Computed values

Q: What does HSE06 give for Ni2Nb3Ta [#38] (-2.4% biaxial strain in the (100) plane)?
A: The lowest zone-centre optic mode frequency (negative when imaginary) is 118.3 1/cm.

Q: What does PET-MAD-S 1.6 (machine-learned potential) give for BaSiF6 [R-3] (remark: without LO-TO splitting)?
A: The highest optical phonon frequency at Γ is 740 1/cm.